DFT results

r2SCAN gives an O atom (bonded to 3 In and 1 Ga; 3.52 Å from the defect) at an O vacancy holding one H (charge -1; as H on metal; the missing O was bonded to 2 In and 2 Ga; nearest metals Ga at 1.9 Å, In at 2.1 Å, In at 2.2 Å, Ga at 2.3 Å and Ga at 3.6 Å) in amorphous In-Ga oxide (In:Ga = 1:1) (remark: such values missed their lab check; a learned potential made the glass; metals trap two of the electrons, and in HSE06 such forms are almost never as stable as charge +1) a ¹⁷O quadrupolar coupling constant C_Q of -3.37 MHz and an electric field gradient asymmetry parameter of 0.24.

HSE06 on r2SCAN geometries gives an O atom (bonded to 1 In and 3 Zn; to 1 In and 2 Zn without the defect; 3.09 Å from the defect) at an O vacancy holding one H (charge +1; as H on metal; the missing O was bonded to 1 In and 3 Zn; nearest metals In at 1.8 Å, Zn at 2.1 Å, Zn at 2.3 Å, Zn at 3.1 Å and Zn at 3.3 Å) in amorphous indium zinc oxide with an atomic In:Zn ratio of 1:1 (remark: such values missed their lab check; a learned potential made the glass; includes a lasting rearrangement of the glass) a ¹⁷O quadrupolar coupling constant C_Q of -3.66 MHz.

LAK on r2SCAN geometries gives an O atom (bonded to 4 Zn; 2.73 Å from the defect) at an O vacancy holding two H (charge +2; as one H on metal and a hydroxyl; the missing O was bonded to 4 Zn; nearest metals Zn at 1.8 Å, Zn at 1.9 Å, Zn at 2.1 Å, Zn at 2.4 Å and Zn at 3.4 Å) in amorphous gallium zinc oxide with an atomic Ga:Zn ratio of 1:2 (remark: such values missed their lab check; a learned potential made the glass) a ¹⁷O quadrupolar coupling constant C_Q of 3.36 MHz.

r2SCAN predicts that an O atom (bonded to 2 In and 1 Ga; 2.98 Å from the defect) at an O vacancy holding two H (charge +2; as one H on metal and a hydroxyl; the missing O was bonded to 1 In, 1 Ga and 1 Zn; nearest metals Ga at 2.0 Å, In at 2.2 Å, Zn at 2.2 Å, Ga at 3.2 Å and Ga at 3.8 Å) in a-InGaZnO (In:Ga:Zn = 1:4:1) (remark: such values missed their lab check; a learned potential made the glass) has a ¹⁷O quadrupolar coupling constant C_Q of 6.57 MHz and an electric field gradient asymmetry parameter of 0.53.

r2SCAN predicts that an O atom (bonded to 1 In, 1 Ga and 2 Zn; 3.63 Å from the defect) at an O vacancy holding one H (charge -1; as H on metal; the missing O was bonded to 1 In, 1 Ga and 1 Zn; nearest metals Zn at 1.7 Å, In at 2.0 Å, Ga at 2.6 Å, Ga at 3.4 Å and Ga at 3.6 Å) in amorphous InGaZnO4 (cooled at 3 K/ps) (remark: such values missed their lab check; a learned potential made the glass; metals trap two of the electrons, and in HSE06 such forms are almost never as stable as charge +1) has a ¹⁷O quadrupolar coupling constant C_Q of 2.12 MHz and an electric field gradient asymmetry parameter of 0.29.

LAK on r2SCAN geometries predicts that an O atom (bonded to 4 Ga; 3.18 Å from the defect) at an O vacancy (charge 0; the missing O was bonded to 3 Ga and 1 Zn; nearest metals Ga at 1.6 Å, Ga at 1.8 Å, Ga at 2.1 Å, Zn at 2.7 Å and Ga at 3.5 Å) in amorphous gallium zinc oxide with an atomic Ga:Zn ratio of 5:1 (remark: such values missed their lab check; a learned potential made the glass) has a ¹⁷O quadrupolar coupling constant C_Q of 1.05 MHz.

HSE06 on r2SCAN geometries predicts that an O atom (bonded to 4 Zn at 1.92 to 1.99 Å) in amorphous In-Zn oxide (In:Zn = 1:5) (defect-free, quenched sample 5) (remark: such values missed their lab check; a learned potential made the glass) has a ¹⁷O quadrupolar coupling constant C_Q of -1.45 MHz.

r2SCAN gives an O atom (bonded to 3 In and 1 Ga at 1.87 to 2.44 Å) in amorphous In-Ga-Zn oxide (In:Ga:Zn = 10:1:1) (defect-free, quenched sample 7) (remark: such values missed their lab check; a learned potential made the glass) a ¹⁷O quadrupolar coupling constant C_Q of 3.40 MHz and an electric field gradient asymmetry parameter of 0.42.